Calculated properties

HSE06 gives the complex formed by substitutional Te and substitutional Au (Te_Si–Au_Si) in elemental silicon (charge 0, spin 1/2, about Cs symmetry, nucleus: Au with 3 Si at 2.35 to 2.38 Å and 1 Te at 2.75 Å, part of the defect and with the most spin) an atomic spin population (Voronoi partitioning) of 0.194 electrons, a s-orbital spin population in the atom's PAW sphere of -0.004 electrons, a spin-up minus spin-down p occupation in the atom's PAW sphere of 0.088 electrons and a d-projected spin magnetization within the atom's PAW sphere of 0.043 electrons.
LAK with a full core hole on r2SCAN geometries gives an O atom (neighbours Zn at 1.84 Å (which has 3 O), Ga at 1.86 Å (4 O), Zn at 2.00 Å (4 O)) in InGaZnO₄ (amorphous, low density, 4.75 g/cm³) (defect-free, quenched sample 8, 1 eV broadening, energy scale calibrated to ZnO's measured peak) (remark: not checked against measurements; a learned potential made the glass) a σ_peak (O K-edge absorption, 1st of 4 peaks) of 0.92 Mb, an O K-edge XAS intensity at the top of peak 2 of 4 (as a cross section) of 0.76 Mb, a photoabsorption cross-section σ at the 3rd of 4 O K-edge peaks of 0.39 Mb and a σ_peak (O K-edge, peak 4 of 4) of 0.38 Mb.
LAK on r2SCAN geometries predicts that an O atom (bonded to 2 In and 1 Zn at 1.94 to 2.09 Å) in amorphous indium-zinc oxide (2:1 In:Zn) (defect-free, quenched sample 5) (remark: such values missed their lab check; a learned potential made the glass; the sign means little, as η is near 1) has a ¹⁷O C_Q of -4.06 MHz.
r2SCAN+rVV10 gives the etch step (*O)SiF3 + HF(g) + NH3(g) → *OH + NH3(g) + SiF4(g) (HF breaking the last Si-O back bond, with NH3 as the proton's relay; once the site has reacted with 2 HF) on a-SiO₂ with a free-OH surface coverage of 1.4 groups/nm² (at the Si that starts bonded to F at 1.56, F at 1.57, F at 1.58 and O at 1.59 Å, whose 1.59 Å bond breaks, 1.45 nm² cell) (remark: not checked against measurements; one patch of a glass that a learned potential made; one site of one small amorphous model; the product is barely a minimum; the surface is metastable, as it has a lower form) an energy change on forming the adsorbed products from the separated reactants of -1.19 eV and an E(both gaseous products desorbed) − E(both adsorbed) of 1.23 eV.
ωB97M-V//r2SCAN+rVV10 predicts that the reaction Zr* + F* + C2H6(g) → Zr(C2H5)* + HF(g) at a top Zr atom (originally bonded to 6 F) on amorphous ZrF4 (1.39 nm² cell) (remark: not checked against measurements; one site of one small amorphous model) has a ligand uptake energy (negative = exothermic) of 2.34 eV.
r²SCAN gives a substitutional Co impurity at the Y site (Co_Y) in C-type yttrium sesquioxide (on the Y site with 6 O neighbours at a mean 2.28 Å, net spin 3 μB at charge +1 and 4 μB at charge 0, in a metastable form at charge +1) (remark: the same atoms are lower as another defect; the host also self-traps holes; from an extrapolated curve; such barriers missed their lab check, and real ones can be far lower) a height of the crossing point above the initial-state minimum in the configuration coordinate diagram, hole capture at q = 0 of 0.03 eV and a hole capture barrier from Marcus theory (initial charge state 0) of 0.03 eV.
r2SCAN+rVV10 predicts that the ligand transfer F* + SiBr(CH3)3 → Br* + SiF(CH3)3, which hands Br to a top La atom (originally bonded to 9 F) on (0001) LaF₃ surface (1.33 nm² cell) (remark: this method missed its lab check on barriers) has a reaction barrier with respect to the adsorbed reactant of 0.70 eV, an ETS − E_separated reactants of 0.06 eV and an ETS − E_products(ads) of 0.43 eV.
r2SCAN+rVV10 predicts that the etch step (*N)2(*NH)Si(CF3) + HCl(g) → (*N)2(*NH)SiCl + CHF3(g) (HCl replacing CF3) on β-phase Si₃N₄ (0001) surface functionalized with NH₂ at 6.0 groups/nm² and NH at 6.0 groups/nm² (1.50 nm² cell) (remark: a proton is already shared or passed in the adsorbed state) has a zero-point energy term ΔZPE in the reaction barrier from the adsorbed state of -0.19 eV and a ZPE correction to E_ads (before reaction) of 0.16 eV.
HSE06 gives a Si dangling bond (backed by three Si, a centre of the Pb family) with added F near the interface of Si(001)/SiO₂ interface, model 2 (1.3 Å into the Si from interface 2) (remark: one site in one model) a total spin magnetization in charge state 0 of 0.00 Bohr magnetons, a closest-neighbor bond length of the F atom, to Si, charge state 0 of 1.625 Å and a net atomic charge on the F atom from IAO population analysis, charge state 0 of -0.55 e.
ωB97M(2) with measured sublimation enthalpies and rev-vdW-DF2's formation energy of the solid predicts that the reaction 5 TiCpCl3(g) + 27 SiHCl3(g) → Ti5Si3(s) + 24 SiCl4(g) + 5 CpH(g) + 11 H2(g) (remark: the same calculation in ωB97M-V missed its lab check) has a reaction enthalpy at 298 K of 4.89 eV.
ωB97M-V//r2SCAN+rVV10 gives the reaction Ti* + 4 F* + 2 SiH4(g) → Ti vacancy + TiH2F2(g) + 2 SiH3F(g) at a top Ti atom (originally bonded to 4 O and 2 F) on fluorinated anatase TiO2(101), with 10.3 F per nm² (1.16 nm² cell) (remark: r2SCAN+rVV10 missed its lab check on which materials etch) an energy of the overall reaction per atom removed of 5.23 eV.
rev-vdW-DF2 predicts that dissociation of adsorbed cyclo[CH₂CH₂CH₂CH₂CH₂] into cyclo[CH₂CH₂CH₂CH₂CH]* and H* on Pt(111) (remark: this method missed its lab check) has a reaction barrier measured from the adsorbed reactant of 0.64 eV and a transition-state level on the energy profile, with the gas-phase reactant as zero of 0.00 eV.
harmonic transition-state theory on r2SCAN+rVV10//rev-vdW-DF2 gives the reaction Si2H6* → SiH3SiH2* + H* on Si-terminated C54-TiSi2(111) precovered with 1.7 C6H6 per nm² (1.82 nm² cell) (remark: the same calculation in rev-vdW-DF2 missed its lab check on clean surfaces' barriers) a log10 of the backward rate constant in site⁻¹ s⁻¹ at 300 °C and unit coverages of 9.6 and a log10(reaction probability per collision from the gas) at 300 °C, site blocking by the layer ignored of 0.0.
r²SCAN gives the Mo-H pair (Mo on Ru's site and interstitial H) in Ru [P63/mmc] (96-site supercell, 1.99 Å apart, sharing 4 host neighbours, H beside 5 Ru) a minimum H-Ru distance of 1.90 Å.
LAK with a full core hole on r2SCAN geometries gives an O atom (neighbours Zn at 1.91 Å (which has 4 O), Zn at 1.92 Å (4 O), Zn at 1.99 Å (5 O), Zn at 2.05 Å (4 O)) in amorphous gallium-zinc oxide (1:5 Ga:Zn) (defect-free, quenched sample 6, 1 eV broadening, energy scale calibrated to ZnO's measured peak) (remark: such values missed their lab check; a learned potential made the glass) a X-ray absorption peak energy Ep (O K edge, 5th of 5 peaks) of 547.4 eV.
rev-vdW-DF2//r2SCAN+rVV10 gives the reaction Ba* + F* + H(Me2amd)(g) → Ba(Me2amd)* + HF(g) (Me2amd = N,N'-dimethylacetamidinate) at a top Ba atom (originally bonded to 7 F) on BaF2(111) (1.48 nm² cell) (remark: not checked against measurements) a ligand uptake energy (negative = exothermic) of 1.36 eV.
harmonic transition-state theory on RPBE//rev-vdW-DF2 gives SiH₃N(CH₃)₂* → SiH₂N(CH₃)₂* + H* over Si-terminated Mo₃Si(110) in the presence of 3.7 N(CH₃)₂ per nm² (1.35 nm² cell) (remark: the layer rearranges into a higher form than its reference, and a lower one may exist; the search may have missed a lower arrangement of the layer; may be too fast, as any rise to the separated fragments isn't counted) a log10(kf/s⁻¹) at 200 °C of 12.1, a log10(kf/s⁻¹) at 300 °C of 12.4 and a log10(kf/s⁻¹) at 400 °C of 12.5.
transition-state theory on HSE06-D3(BJ)//r2SCAN+rVV10 predicts that the reaction O-H* + ZrBr4 → O-ZrBr3* + HBr (first ligand exchange) on hydroxylated monoclinic HfO2(-111), with 2.3 terminal OH and 2.3 bridging OH per nm² (1.31 nm² cell) (remark: r2SCAN+rVV10 missed its lab check on barriers; a barrierless path may exist; a higher saddle may lie on the way; a lower path may exist; other bonds change too; the products lie above the transition state) has a log10 k for the surface reaction of the adsorbed reactant (k in s⁻¹, 100 °C) of -5.0, a log10 k for the surface reaction of the adsorbed reactant (k in s⁻¹, 200 °C) of -1.1, a log10 k for the surface reaction of the adsorbed reactant (k in s⁻¹, 300 °C) of 1.5 and a log10 k for the surface reaction of the adsorbed reactant (k in s⁻¹, 400 °C) of 3.3.
r2SCAN molecular dynamics gives the recoil ejection of O from the surface of rearranged form of fluorinated β-Ga2O3(010), with terminal F and bridging F (kick along the outward normal to the O atom, which has 3 O-Ga bonds to the surface and lies 1.75 Å below the highest atom, 1.37 nm² cell at 0 K) (remark: not checked against measurements; from the kinematics of one elastic head-on hit from behind, so not a sputtering threshold) a lowest helium ion kinetic energy that can impart the threshold recoil of 14.7 eV, a lowest neon ion kinetic energy that can impart the threshold recoil of 9.54 eV, a lowest argon ion kinetic energy that can impart the threshold recoil of 11.5 eV, a lowest krypton ion kinetic energy that can impart the threshold recoil of 17.5 eV, a lowest xenon ion kinetic energy that can impart the threshold recoil of 24.3 eV and a knock-on threshold (incident electron energy) of 64.6 keV.
HSE06//r2SCAN+rVV10 gives a single Re adatom on bare MgO(100) (remark: the same calculation in r2SCAN+rVV10 missed its lab check on barriers; assumes that the spin changes freely along the path) a lowest-barrier direction's hop activation energy of 0.324 eV.
ωB97X-D3(BJ) predicts that the transition state of the gas-phase oxidative addition Rh(Me-amd)(CO)2 + H2O → RhH(Me-amd)(OH)(CO)2 (singlet path; Me-amd: N,N'-dimethylacetamidinate) has a distance between the O and H atoms of the bond being broken of 1.47 Å, an O–H Mayer BO (bond being broken) of 0.31, a Rh-O distance (forming bond) of 2.05 Å, a Rh–O Mayer bond order (forming bond) of 0.61, a Rh-H distance (forming bond) of 1.57 Å and a Rh–H Mayer bond order (forming bond) of 0.65.
ωB97M-V//r2SCAN+rVV10 predicts that aniline adsorbed on AlN(10-10), with one NH2 on each top Al and one H on each top N (coverage 1.08 per nm², intact) (remark: not checked against measurements) has an adsorption energy (negative if bound) of -0.65 eV.
PBEsol predicts that Gd-substituted polar orthorhombic HfO₂ with Gd on 6.25% of cation sites and 1.56% of the O sites vacant to compensate it ((001) film at -1% biaxial strain, one quasi-random Hf30Gd2O63 cell, uniform polarization reversal with oxygen crossing the cation planes, through Pbcm) (remark: not checked against measurements) has a polarisation switching barrier of 158.4 meV per formula unit, an energy of the switched state relative to the initial state, with the dopant sites unchanged of 3.1 meV per formula unit and a switched charge density along c divided by two (Ps) of 66.6 μC/cm².
PBEsol on HSE06 geometries predicts that substitutional Rh (Rh_C) in cubic diamond (carbon) (charge 0, spin 1/2, about C3v symmetry, nucleus: C with 4 C at 1.52 to 1.55 Å, 5.44 Å from the atom with the most spin, mean of 3 alike) has an isotropic ¹³C hyperfine coupling constant of 12.3 MHz, a dipolar part of the ¹³C hyperfine interaction, (A∥ − A_iso)/2 of 1.13 MHz and an atomic spin population (Voronoi partitioning) of 0.009 electrons.
r²SCAN gives an O atom (bonded to 4 In; 2.61 Å from the defect) at an O vacancy with one H 4.3 Å away (charge -1; as H on metal; the missing O was bonded to 2 In and 1 Ga; the metals nearest to the vacant site are In at 1.8 Å, In at 2.0 Å, In at 2.2 Å, In at 2.3 Å and In at 3.8 Å) in amorphous indium-gallium oxide (2:1 In:Ga) (remark: not checked against measurements; a learned potential made the glass; it may ionize in a larger cell; metals trap two of the electrons, and in HSE06 such forms are almost never as stable as charge +1; without the cell's charged background, about 0.2 eV higher per unit of positive charge; with the core hole its sign may differ) an initial-state contribution to the O 1s binding energy shift from the average over O atoms in the defect-free film of -0.23 eV and an initial-state contribution to the O 1s binding energy shift, referenced to the same atom with no defect present of 0.18 eV.
r²SCAN gives a Ga atom (neighbours O at 1.95, 1.95, 1.97 and 1.97 Å; H at 1.55 Å; nearest metal In at 2.82 Å; 1.55 Å from the defect) at interstitial H (charge -1; as H on metal; nearest metals Ga at 1.5 Å, In at 2.0 Å, In at 2.8 Å, Ga at 3.1 Å and In at 3.5 Å) in amorphous indium-gallium oxide (1:1 In:Ga) (remark: such values missed their lab check; a learned potential made the glass; usually not the lowest form at this charge) a ⁷¹Ga QCC (C_Q) of -30.1 MHz and an electric field gradient asymmetry parameter of 0.63.
r2SCAN with half a core hole gives an O atom (neighbours Zn at 1.93 Å (which has 4 O), Zn at 2.05 Å (4 O), Zn at 2.05 Å (4 O), Zn at 2.10 Å (5 O)) in amorphous indium-zinc oxide (1:2 In:Zn) (defect-free, quenched sample 3, rearranged to a lower form, 1 eV broadening, energy scale calibrated to ZnO's measured peak) (remark: not checked against measurements; a learned potential made the glass) a σ_peak (O K-edge absorption, 1st of 2 peaks) of 1.11 Mb and an O K-edge XAS intensity at the top of peak 2 of 2 (as a cross section) of 0.65 Mb.
HSE06 gives a substitutional Sb impurity at the Mg site (Sb_Mg) in magnesium aluminium oxide spinel [Fd-3m] a ZPL energy for electron capture by the +2 charge state of 4.42 eV, a lattice relaxation energy for electron capture by the +2 charge state of 1.31 eV, an average phonon energy ⟨ħω⟩ for electron trapping at a defect of charge +2 of 90 meV, a lower bound on the Huang–Rhys factor S for electron capture in charge state +2 of 14.6, a classical barrier for electron capture by multiphonon emission at a center of charge +2 of 1.84 eV and an emission peak energy for radiative electron capture in charge state +2 of 3.11 eV.
LAK on r2SCAN geometries gives an O atom (bonded to 3 Ga at 1.84 to 1.92 Å) in amorphous indium-gallium oxide (1:2 In:Ga) (defect-free, quenched sample 5) (remark: such values missed their lab check; a learned potential made the glass) a ¹⁷O C_Q of -3.34 MHz.
HSE06 gives Al on Zr's site next to Y on Hf's site in HfZrO4 [Pc] (polar orthorhombic phase, Hf and Zr in alternate (001) planes, charge -1, spin 1/2, about C1 symmetry, nucleus: O with 1 Al at 2.00 Å, 1 Zr at 2.06 Å and 1 Hf at 2.17 Å, 2.47 Å from the atom with the most spin) (remark: this charge is never the stable one) a spin-up minus spin-down p occupation in the atom's PAW sphere of 0.085 electrons.
harmonic transition-state theory on rev-vdW-DF2 predicts that dissociation of adsorbed cyclo[CH₂CH₂CH₂CH₂CH₂CH₂CH₂CH₂] into cyclo[CH₂CH₂CH₂CH₂CH₂CH₂CH₂CH]* and H* on Rh(100) (remark: this method missed its lab check on barriers) has a log10(kf/s⁻¹) at 200 °C of 9.6, a log10(kf/s⁻¹) at 300 °C of 10.1, a log10(kf/s⁻¹) at 400 °C of 10.6, a log10 of the backward rate constant in site⁻¹ s⁻¹ at 300 °C and unit coverages of 8.8 and a log10 of the probability of reaction per surface impingement from the gas at 300 °C of 0.0.
r²SCAN gives Li migration by the interstitial mechanism in Ti3SiC2 [P63/mmc] a Bader charge of Li in the lowest-energy configuration of 0.78 e, a m_Li, lowest-energy state of 0 Bohr magnetons, a relaxation volume Ω_rel of the lowest-energy state of 8.9 Å³, a d_min(Li-Si) in the lowest-energy configuration of 2.22 Å and a d_min(Li-Ti) in the lowest-energy configuration of 2.70 Å.